clean In0.5Ga0.5As(110), O atom (bonded to H and O) of intact adsorbed H2O2, θ = 0.69 nm⁻² by HSE06 ΔSCF on r2SCAN+rVV10 geometries (remark: its lab check passed, but had no case like this; the alloy is an ordered stand-in; at best metastable, as a reacted form is lower; less sure, as electrons probably drifted into a level that the hole pulls down) → EB(O 1s) (adsorbate-free surface E_vac = 0, calibrated to one experimental line) 538.06 eV
adsorbate-free Cu(111), O atom (in NO2; bonded to N, and to Cu of the surface; one of 2 alike) of reacted HNO3 (split into NO2 (on Cu) and OH (on Cu)), θ = 1.14 nm⁻² by r2SCAN ΔSCF on r2SCAN+rVV10 geometries (remark: other products may be lower) → O 1s BE (vs. EF, one-point calibration to experiment) 531.57 eV
clean GaN(10-10), O atom (bonded to O, and to N of the surface) of intact adsorbed O2, θ = 1.01 nm⁻² by PBEsol ΔSCF on r2SCAN+rVV10 geometries (remark: its lab check passed, but had no case like this; less sure, as electrons probably drifted into a level that the hole pulls down) → EB(O 1s) (adsorbate-free surface E_vac = 0, calibrated to one experimental line) 538.17 eV
α-cristobalite SiO2(101) surface with 4.9 single silanol groups per nm², O atom (in C3H9O4Si; bonded to 2 O) of the adsorbed product of the step O-SiHMe(OEt)* + O3 → O-SiH(OEt)(OOOMe)* (earlier: SiHMe(OEt)2 binds at O-H and loses OEt as EtOH), θ = 0.61 nm⁻² by PBEsol ΔSCF on r2SCAN+rVV10 geometries (remark: its lab check passed, but had no case like this; the product may have lower forms; less sure, as electrons probably drifted into a level that the hole pulls down) → EB(O 1s) (adsorbate-free surface E_vac = 0, calibrated to one experimental line) 540.49 eV, O 1s relative binding energy (substrate line set to zero) 2.55 eV
amorphous InGaZnO4 with 6.9 OH per nm², O atom (in C4H11O3Si; bonded to C and Si) of the adsorbed product of the step O-Si(OEt)3* + H2O → O-Si(OH)(OEt)2* + EtOH (earlier: Si(OEt)4 binds at O-H and loses OEt as EtOH), coverage 0.86 per nm² by PBEsol ΔSCF on r2SCAN+rVV10 geometries (remark: its lab check passed, but had no case like this; one small patch, and a learned potential made the glass; the surface is metastable, as it has a lower form; the product may have lower forms) → EB(O 1s) (adsorbate-free surface E_vac = 0, calibrated to one experimental line) 536.47 eV, O 1s relative binding energy (substrate line set to zero) 1.83 eV
fluorinated (-111) surface of monoclinic HfO2 with 18.3 F atoms per nm², O atom (bonded to O, and to Hf of the surface) of intact adsorbed O3, θ = 0.76 nm⁻² by HSE06 ΔSCF on r2SCAN+rVV10 geometries (remark: its lab check passed, but had no case like this; the surface is metastable, as it has a lower form; less sure, as electrons probably drifted into a level that the hole pulls down) → EB(O 1s) (adsorbate-free surface E_vac = 0, calibrated to one experimental line) 540.84 eV, O 1s relative binding energy (substrate line set to zero) 2.89 eV
unpassivated diamond (100) 2×1 with symmetric dimers, O atom (bonded to Mo, and to C of the surface) of intact adsorbed MoO2Cl2, θ = 0.99 nm⁻² by PBEsol ΔSCF on r2SCAN+rVV10 geometries (remark: its lab check passed, but had no case like this; partly dissociated, with a bond stretched by over 18%) → EB(O 1s) (adsorbate-free surface E_vac = 0, calibrated to one experimental line) 537.09 eV
Ge(100)-(2×1), with one OH and one H on each dimer, and every OH on the same side of the row, surface O atom (bonded to H and Ge, and to In of the adsorbate; 0.3 Å above the adsorbate-free surface's top heavy atom) beside reacted InMe3 (split into C2H6In (on O) and CH3 (on Ge)), coverage 0.78 per nm² by HSE06 ΔSCF on r2SCAN+rVV10 geometries (remark: its lab check passed, but had no case like this; other products may be lower) → EB(O 1s) (adsorbate-free surface E_vac = 0, calibrated to one experimental line) 536.80 eV
hydroxylated monoclinic ZrO2(-111) surface (4.5 bridging OH/nm²), O atom (bonded to C, and to Zr of the surface) of intact adsorbed EtCOOH, θ = 0.75 nm⁻² by r2SCAN ΔSCF on r2SCAN+rVV10 geometries (remark: its lab check passed, but had no case like this; at best metastable, as a reacted form is lower; a bond of the surface opens) → EB(O 1s) (adsorbate-free surface E_vac = 0, calibrated to one experimental line) 536.77 eV, O 1s relative binding energy (substrate line set to zero) 2.11 eV, initial-state component of the O 1s binding energy shift with respect to the substrate line 0.80 eV, final-state contribution to the O 1s core-level shift relative to the substrate peak 1.31 eV
hydroxylated anatase TiO2(001) surface (4.7 terminal OH/nm²), O atom (in C3H6O; bonded to C, and to Ti of the surface; accepting an H bond from O) of reacted acetone (turned into C3H7O2 (with OH from the slab, on Ti)), θ = 0.78 nm⁻² by PBEsol ΔSCF on r2SCAN+rVV10 geometries (remark: the real surface's full reconstruction is left out; other products may be lower) → EB(O 1s) (adsorbate-free surface E_vac = 0, calibrated to one experimental line) 536.86 eV, O 1s relative binding energy (substrate line set to zero) 1.17 eV
fluorinated wurtzite-phase ZnO(10-10) carrying 11.9 F/nm², O atom (bonded to H and C; donating an H bond to O) of intact adsorbed acetic acid, θ = 0.75 nm⁻² by PBEsol ΔSCF on r2SCAN+rVV10 geometries (remark: its lab check passed, but had no case like this; the surface is metastable, as it has a lower form) → EB(O 1s) (adsorbate-free surface E_vac = 0, calibrated to one experimental line) 539.24 eV, O 1s relative binding energy (substrate line set to zero) 2.05 eV
rutile SnO2(110) bearing terminal and bridging OH at 4.7 and 4.7 nm⁻² respectively, O atom (in CH3O3S; bonded to S; accepting an H bond from O; one of 2 alike) of the adsorbed product of the step OH* + MeSO3H → O3SMe* + H2O, θ = 0.78 nm⁻² by r2SCAN ΔSCF on r2SCAN+rVV10 geometries (remark: its lab check passed, but had no case like this; the product may have lower forms) → EB(O 1s) (adsorbate-free surface E_vac = 0, calibrated to one experimental line) 537.03 eV, O 1s relative binding energy (substrate line set to zero) 1.03 eV, initial-state component of the O 1s binding energy shift with respect to the substrate line -0.48 eV, final-state contribution to the O 1s core-level shift relative to the substrate peak 1.51 eV
hydroxylated hexagonal La2O3(0001), with 10.0 OH per nm², surface O atom (bonded to H and 2 La, and to Al of the adsorbate; donating an H bond to O; 0.2 Å above the adsorbate-free surface's top heavy atom) beside the adsorbed product of the step O-AlEt2* + H2O → O-AlEt(OH)* + C2H6 (earlier: AlEt3 monomer binds at O-H and loses Et as C2H6), coverage 0.83 per nm² by PBEsol ΔSCF on r2SCAN+rVV10 geometries (remark: its lab check passed, but had no case like this; one of several forms of this termination; the surface is metastable, as it has a lower form; the product may have lower forms; a little less sure, as it converged slowly) → EB(O 1s) (adsorbate-free surface E_vac = 0, calibrated to one experimental line) 535.28 eV
Si(100)-(2×1) with every dimer capped by one OH and one H, the OH groups aligned on one side of the row, surface O atom (bonded to H and Si, and to In of the adsorbate; donating an H bond to O; 0.1 Å below the adsorbate-free surface's top heavy atom) beside intact adsorbed InCl3, θ = 0.85 nm⁻² by HSE06 ΔSCF on r2SCAN+rVV10 geometries (remark: its lab check passed, but had no case like this; the surface is metastable, as it has a lower form) → EB(O 1s) (adsorbate-free surface E_vac = 0, calibrated to one experimental line) 537.30 eV
4H-SiC(0001) with each outermost Si capped by one OH, surface O atom (bonded to Si, and to Ti of the adsorbate; level with the adsorbate-free surface's top heavy atom) beside the adsorbed product of the step O-H* + Ti(NMe2)4 → O-Ti(NMe2)3* + HNMe2, θ = 1.02 nm⁻² by PBEsol ΔSCF on r2SCAN+rVV10 geometries (remark: its lab check passed, but had no case like this; an idealized termination; the product may have lower forms) → EB(O 1s) (adsorbate-free surface E_vac = 0, calibrated to one experimental line) 535.10 eV
hydroxylated (111)-oriented MgO slab with 13.1 bridged OH groups per nm², surface O atom (bonded to H and 3 Mg, and to Ga of the adsorbate; donating 2 H bonds to O; 0.3 Å above the adsorbate-free surface's top heavy atom) beside intact adsorbed GaMe3, θ = 1.09 nm⁻² by PBEsol ΔSCF on r2SCAN+rVV10 geometries (remark: its lab check passed, but had no case like this) → EB(O 1s) (adsorbate-free surface E_vac = 0, calibrated to one experimental line) 534.43 eV, O 1s relative binding energy (substrate line set to zero) 2.07 eV
hydroxylated α-Al2O3(0001), with 15.3 bridging OH per nm², surface O atom (bonded to 2 Al, and to Si of the adsorbate; level with the adsorbate-free surface's top heavy atom; one of 3 alike) beside the adsorbed product of the step O-H* + (O)2SiHCl* → (O)3SiH* + HCl (earlier: SiHCl3 binds at O-H and loses Cl as HCl, then the grafted group loses Cl as HCl to another O-H), coverage 0.73 per nm² by r2SCAN ΔSCF on r2SCAN+rVV10 geometries (remark: its lab check passed, but had no case like this; the product may have lower forms) → EB(O 1s) (adsorbate-free surface E_vac = 0, calibrated to one experimental line) 534.96 eV, O 1s relative binding energy (substrate line set to zero) 0.72 eV, initial-state component of the O 1s binding energy shift with respect to the substrate line 0.20 eV, final-state contribution to the O 1s core-level shift relative to the substrate peak 0.52 eV
(111) surface of TiN with a full NH overlayer where the next nitrogen layer would lie, O atom (bonded to Ti of the surface; accepting an H bond from O) of reacted H2O2 (split into O (on Ti) and H2O (with no bond to the surface)), θ = 1.08 nm⁻² by r2SCAN ΔSCF on r2SCAN+rVV10 geometries (remark: its lab check passed, but had no case like this; an idealized termination; other products may be lower) → O 1s BE (vs. EF, one-point calibration to experiment) 529.37 eV
bare β-Ga2O3(010), surface O atom (bonded to 2 Ga, and to Si of the adsorbate; 0.2 Å above the adsorbate-free surface's top heavy atom) beside reacted SiMe3Cl (split into C3H9Si (on O) and Cl (on Ga)), coverage 0.73 per nm² by HSE06 ΔSCF on r2SCAN+rVV10 geometries (remark: its lab check passed, but had no case like this; the surface is metastable, as it has a lower form; other products may be lower) → EB(O 1s) (adsorbate-free surface E_vac = 0, calibrated to one experimental line) 537.45 eV, O 1s relative binding energy (substrate line set to zero) 1.15 eV
Si0.5Ge0.5(100), with OH on each dimer's Si and H on its Ge, on alternate sides of the row, O atom (in O3Ru; bonded to Ru, and to Si of the surface) of reacted RuO4 (split into O2Ru (on Ge and Si), O (on Si) and O (on Ge and Si)), coverage 0.82 per nm² by PBEsol ΔSCF on r2SCAN+rVV10 geometries (remark: its lab check passed, but had no case like this; one random arrangement of the alloy; other products may be lower; less sure, as electrons probably drifted into a level that the hole pulls down) → EB(O 1s) (adsorbate-free surface E_vac = 0, calibrated to one experimental line) 535.02 eV
adsorbate-free Al(111), O atom (bonded to 3 Al of the surface) of reacted N2O (split into N2 (with no bond to the surface) and O (on Al)), θ = 0.91 nm⁻² by RPBE ΔSCF on r2SCAN+rVV10 geometries (remark: its lab check passed, but had no case like this; other products may be lower) → O 1s BE (vs. EF, one-point calibration to experiment) 530.84 eV
hydroxylated bixbyite Y2O3(111) surface with 3.1 bridging OH groups per nm², surface O atom (bonded to 3 Y, and to Al of the adsorbate; 0.3 Å below the adsorbate-free surface's top heavy atom) beside the adsorbed product of the step O-H* + AlMe3 → O-AlMe2* + CH4, θ = 0.52 nm⁻² by r2SCAN ΔSCF on r2SCAN+rVV10 geometries (remark: its lab check passed, but had no case like this; the product may have lower forms) → EB(O 1s) (adsorbate-free surface E_vac = 0, calibrated to one experimental line) 533.66 eV, O 1s relative binding energy (substrate line set to zero) 0.77 eV, initial-state component of the O 1s binding energy shift with respect to the substrate line 0.20 eV, final-state contribution to the O 1s core-level shift relative to the substrate peak 0.57 eV
Ru(0001)-p(2×2)-O (θ = 1/4, hcp sites), O atom (in C12H9Co2O6; bonded to C, and to Ru of the surface; O-C 1.24 Å, O-surface Ru 2.19 Å; one of 2 alike) of reacted dicobalt hexacarbonyl tert-butylacetylene (split into C12H9Co2O6 (on O and Ru) and H (on Ru)), θ = 0.57 nm⁻² by RPBE ΔSCF on r2SCAN+rVV10 geometries (remark: its lab check passed, but had no case like this; other products may be lower) → O 1s BE (vs. EF, one-point calibration to experiment) 530.88 eV
a-Al2O3 between platinum (111) contacts, mean line of the regular O atoms 3 to 5.5 Å from the metal in the amorphous Al2O3 in a stack by PBEsol ΔSCF on r2SCAN geometries (remark: one small model of the interface; the oxide's binding energies are probably too high) → O 1s core-electron binding energy (CEBE) from the Fermi level, with one-line calibration to experiment 530.66 eV